DFT results

[RPBE ΔSCF on r2SCAN+rVV10 geometries] bare Mo(110) surface, W atom (bonded to 4 N, and to Mo of the surface) of intact adsorbed W(NtBu)2(NMe2)2, adsorbed at a surface density of 0.65 × 10¹⁴ per cm² (remark: not checked against measurements; partly dissociated, with a bond stretched by over 18%; at best metastable, as a reacted form is lower; less sure for a transition metal in a compound): core-level W 4f7/2 binding-energy shift (relative to W bonded to 4 N in gaseous W(NtBu)2(NMe2)2, after adding the adsorbate-free surface's work function) = -1.54 eV
[PBEsol ΔSCF on r2SCAN+rVV10 geometries] F- and NH-terminated amorphous Si3N4 (4.3 and 4.3 per nm², respectively), W atom (bonded to 6 F, and to N of the surface) of intact adsorbed WF6, adsorbed at a surface density of 0.86 × 10¹⁴ per cm² (remark: not checked against measurements; one small patch, and a learned potential made the glass; the surface is metastable, as it has a lower form; at best metastable, as a reacted form is lower; less sure, as electrons probably drifted into a level that the hole pulls down; less sure for a transition metal in a compound): W 4f7/2 BE shift from W with 6 bonded F neighbors in WF6 vapor = -3.07 eV
[RPBE ΔSCF on r2SCAN+rVV10 geometries] adsorbate-free CoSi2(111) cut to expose an intact Si-Co-Si sandwich layer, W atom (bonded to 5 Cl, and to Co and 2 Si of the surface) of intact adsorbed WCl5, adsorbed at a surface density of 0.91 × 10¹⁴ per cm² (remark: not checked against measurements; may be in another magnetic state; at best metastable, as a reacted form is lower; less sure for a transition metal in a compound): EB(W 4f7/2) + Φ(adsorbate-free surface) − EB(W 4f7/2 of W bonded to 6 F in gas-phase WF6) = -8.01 eV